Calculated properties

binary-encounter-Bethe (BEB) theory on Hartree-Fock orbitals with an ωB97M-V threshold run on gaseous Os(OH)4, name: tetrahydroxoosmium (remark: not checked against measurements; its ionization threshold is unsure; Hartree-Fock's electronic state may differ from DFT's; a ground state's spin is unsure) finished: kiz (Maxwellian, Te = 2 eV) = 1.4e-16 m³/s, kiz (Maxwellian, Te = 3 eV) = 1.3e-15 m³/s, kiz (Maxwellian, Te = 5 eV) = 1e-14 m³/s, kiz (Maxwellian, Te = 10 eV) = 6.2e-14 m³/s
binary-encounter-Bethe (BEB) theory on Hartree-Fock orbitals with an ωB97M-V threshold run on gaseous Mo(EtCp)(NO), name: (ethylcyclopentadienyl)(nitrosyl)molybdenum (remark: not checked against measurements; its ionization threshold is unsure; Hartree-Fock's electronic state may differ from DFT's; a ground state's spin is unsure) finished: kiz (Maxwellian, Te = 2 eV) = 1.1e-15 m³/s, kiz (Maxwellian, Te = 3 eV) = 6.4e-15 m³/s, kiz (Maxwellian, Te = 5 eV) = 3.4e-14 m³/s, kiz (Maxwellian, Te = 10 eV) = 1.6e-13 m³/s
binary-encounter-Bethe (BEB) theory on Hartree-Fock orbitals with an ωB97M-V threshold run on gaseous ZrCl(NH2)2, name: diamidochlorozirconium (remark: not checked against measurements; Hartree-Fock's electronic state may differ from DFT's) finished: kiz (Maxwellian, Te = 2 eV) = 8.9e-16 m³/s, kiz (Maxwellian, Te = 3 eV) = 4.7e-15 m³/s, kiz (Maxwellian, Te = 5 eV) = 2.3e-14 m³/s, kiz (Maxwellian, Te = 10 eV) = 1e-13 m³/s
binary-encounter-Bethe (BEB) theory on Hartree-Fock orbitals with an ωB97M-V threshold run on gaseous InMe(OH2), name: aqua(methyl)indium (remark: not checked against measurements) finished: kiz (Maxwellian, Te = 2 eV) = 1.1e-15 m³/s, kiz (Maxwellian, Te = 3 eV) = 5.3e-15 m³/s, kiz (Maxwellian, Te = 5 eV) = 2.3e-14 m³/s, kiz (Maxwellian, Te = 10 eV) = 8.7e-14 m³/s
binary-encounter-Bethe (BEB) theory on Hartree-Fock orbitals with an ωB97M-V threshold run on gaseous MoFCl3, name: trichlorofluoromolybdenum (remark: not checked against measurements; Hartree-Fock's electronic state may differ from DFT's) finished: kiz (Maxwellian, Te = 2 eV) = 2.3e-16 m³/s, kiz (Maxwellian, Te = 3 eV) = 2e-15 m³/s, kiz (Maxwellian, Te = 5 eV) = 1.5e-14 m³/s, kiz (Maxwellian, Te = 10 eV) = 8.5e-14 m³/s
binary-encounter-Bethe (BEB) theory on Hartree-Fock orbitals with an ωB97M-V threshold run on gaseous NbOCl, name: chlorooxoniobium (remark: not checked against measurements; Hartree-Fock's electronic state may differ from DFT's) finished: kiz (Maxwellian, Te = 2 eV) = 3.6e-16 m³/s, kiz (Maxwellian, Te = 3 eV) = 2.5e-15 m³/s, kiz (Maxwellian, Te = 5 eV) = 1.4e-14 m³/s, kiz (Maxwellian, Te = 10 eV) = 6.9e-14 m³/s
binary-encounter-Bethe (BEB) theory on Hartree-Fock orbitals with an ωB97M-V threshold run on gaseous WF2Cl2, name: dichlorodifluorotungsten (remark: not checked against measurements; Hartree-Fock's electronic state may differ from DFT's) finished: kiz (Maxwellian, Te = 2 eV) = 2.5e-16 m³/s, kiz (Maxwellian, Te = 3 eV) = 1.9e-15 m³/s, kiz (Maxwellian, Te = 5 eV) = 1.3e-14 m³/s, kiz (Maxwellian, Te = 10 eV) = 7.1e-14 m³/s
binary-encounter-Bethe (BEB) theory on Hartree-Fock orbitals with an ωB97M-V threshold run on gaseous Si(SiCl3), name: (trichlorosilyl)silicon (remark: not checked against measurements) finished: kiz (Maxwellian, Te = 2 eV) = 7.7e-16 m³/s, kiz (Maxwellian, Te = 3 eV) = 4.8e-15 m³/s, kiz (Maxwellian, Te = 5 eV) = 2.6e-14 m³/s, kiz (Maxwellian, Te = 10 eV) = 1.2e-13 m³/s
binary-encounter-Bethe (BEB) theory on Hartree-Fock orbitals with an ωB97M-V threshold run on gaseous YF, name: yttrium monofluoride (remark: not checked against measurements; Hartree-Fock's electronic state may differ from DFT's) finished: kiz (Maxwellian, Te = 2 eV) = 2.2e-15 m³/s, kiz (Maxwellian, Te = 3 eV) = 8.6e-15 m³/s, kiz (Maxwellian, Te = 5 eV) = 2.9e-14 m³/s, kiz (Maxwellian, Te = 10 eV) = 8.2e-14 m³/s
binary-encounter-Bethe (BEB) theory on Hartree-Fock orbitals with an ωB97M-V threshold run on gaseous Rh(OAc), name: (acetato)rhodium (remark: not checked against measurements; Hartree-Fock's electronic state may differ from DFT's) finished: kiz (Maxwellian, Te = 2 eV) = 3.4e-16 m³/s, kiz (Maxwellian, Te = 3 eV) = 2.6e-15 m³/s, kiz (Maxwellian, Te = 5 eV) = 1.6e-14 m³/s, kiz (Maxwellian, Te = 10 eV) = 8.6e-14 m³/s
binary-encounter-Bethe (BEB) theory on Hartree-Fock orbitals with an ωB97M-V threshold run on gaseous ZnF(NH2), name: amidofluorozinc (remark: not checked against measurements) finished: kiz (Maxwellian, Te = 2 eV) = 1e-16 m³/s, kiz (Maxwellian, Te = 3 eV) = 8.7e-16 m³/s, kiz (Maxwellian, Te = 5 eV) = 6e-15 m³/s, kiz (Maxwellian, Te = 10 eV) = 3.4e-14 m³/s
binary-encounter-Bethe (BEB) theory on Hartree-Fock orbitals with an ωB97M-V threshold run on gaseous VF5, name: vanadium pentafluoride (remark: not checked against measurements; its ionization threshold is unsure; Hartree-Fock's electronic state may differ from DFT's) finished: kiz (Maxwellian, Te = 2 eV) = 9.8e-18 m³/s, kiz (Maxwellian, Te = 3 eV) = 1.9e-16 m³/s, kiz (Maxwellian, Te = 5 eV) = 2.6e-15 m³/s, kiz (Maxwellian, Te = 10 eV) = 2.5e-14 m³/s
binary-encounter-Bethe (BEB) theory on Hartree-Fock orbitals with an ωB97M-V threshold run on gaseous TeHPh, name: hydrido(phenyl)tellurium (remark: not checked against measurements) finished: kiz (Maxwellian, Te = 2 eV) = 1.1e-15 m³/s, kiz (Maxwellian, Te = 3 eV) = 6.6e-15 m³/s, kiz (Maxwellian, Te = 5 eV) = 3.4e-14 m³/s, kiz (Maxwellian, Te = 10 eV) = 1.5e-13 m³/s
binary-encounter-Bethe (BEB) theory on Hartree-Fock orbitals with an ωB97M-V threshold run on gaseous SiCl2(PH3), name: dichloro(phosphine)silicon (remark: not checked against measurements) finished: kiz (Maxwellian, Te = 2 eV) = 5.8e-16 m³/s, kiz (Maxwellian, Te = 3 eV) = 4e-15 m³/s, kiz (Maxwellian, Te = 5 eV) = 2.4e-14 m³/s, kiz (Maxwellian, Te = 10 eV) = 1.1e-13 m³/s
binary-encounter-Bethe (BEB) theory on Hartree-Fock orbitals with an ωB97M-V threshold run on gaseous S2, name: disulfur (remark: not checked against measurements) finished: kiz (Maxwellian, Te = 2 eV) = 2.9e-16 m³/s, kiz (Maxwellian, Te = 3 eV) = 2.1e-15 m³/s, kiz (Maxwellian, Te = 5 eV) = 1.2e-14 m³/s, kiz (Maxwellian, Te = 10 eV) = 5.8e-14 m³/s
binary-encounter-Bethe (BEB) theory on Hartree-Fock orbitals with an ωB97M-V threshold run on gaseous ZrCl3(acac), name: (acetylacetonato)trichlorozirconium (remark: not checked against measurements; Hartree-Fock's electronic state may differ from DFT's) finished: kiz (Maxwellian, Te = 2 eV) = 3.9e-16 m³/s, kiz (Maxwellian, Te = 3 eV) = 3.8e-15 m³/s, kiz (Maxwellian, Te = 5 eV) = 2.8e-14 m³/s, kiz (Maxwellian, Te = 10 eV) = 1.6e-13 m³/s